First-principles data

With r²SCAN, we obtain for AuAgTe4 (P2/c) a d_min(Te–first shell) of 2.686 Å and a longest Te bond length in the first coordination shell of 3.363 Å. With WC, we obtain for Cd3ZnSe4 (P3m1) (+1.5% shear strain between [11-20] and [1-100]) a hole effective mass m_h* harmonically averaged over directions of 0.216 m0, an E(ε) − E(0) of 0.260 meV/atom and a tangential stress of 0.210 GPa.